First-principles data

Crystal	Symmetry	Case	Method	Result
tetragonal TaMnGa2	P4/mmm, no. 123	neutral Ga on the Mn site, simulation box of 32 atoms	DFT (r2SCAN)	density of states within about 0.4 eV of the Fermi energy 0.395 states/eV per atom; spin polarisation in the vicinity of the Fermi level -20.17 %; net spin magnetic moment per cell 22.86 Bohr magnetons; highest spin magnetic moment among all atomic sites 3.606 Bohr magnetons
trigonal RbKZn2P2(11-20) slab	P-3m1, no. 164	d_slab = 10.1 Å	r²SCAN+rVV10	EA 2.32 eV
tetragonal U2IrC2	I4/mmm, no. 139	neutral interstitial H atom, simulation box of 25 atoms	DFT (r2SCAN)	density of states within about 0.4 eV of the Fermi energy 0.891 states/eV per atom; spin polarisation in the vicinity of the Fermi level 66.87 %; net spin magnetic moment per cell 13.02 Bohr magnetons; highest spin magnetic moment among all atomic sites 1.199 Bohr magnetons
tetragonal Sc5AuCu4(110) slab	P4/mmm, no. 123	d_slab = 9.2 Å	r²SCAN+D3(BJ)	surface energy per unit area 1.65 J/m2
trigonal KLiPdCl6(11-20) slab	P312, no. 149	d_slab = 6.3 Å	DFT-PBEsol	EA 5.26 eV
orthorhombic LaBiO3(100) slab	Pnma, no. 62	d_slab = 12.9 Å	MACE-MPA-0 (machine-learned potential)	surface energy per unit area 0.62 J/m2
orthorhombic Ca2Pd2Si	Fdd2, no. 43	Hf on the Ca site, site fraction 1/12	DFT (r2SCAN)	density of states within about 0.4 eV of the Fermi energy 0.466 states/eV per atom
monoclinic KNaPuCl6	Cm, no. 8	-	DFT-PBEsol	ρ 3.322 g/cm^3; mean distance to the closest neighbouring atom 2.647 Å; cell length a 12.27 Å; lattice constant b 7.221 Å; unit-cell parameter c 7.059 Å; angle β between the conventional lattice vectors a and c 123.9 degrees